DFT results

## intermetallic Mn2Ga5 (100) (P4/mbm, tetragonal), 4.3 Å slab
DFT-HSE06 results
remark: doubtful
work function: 4.15 eV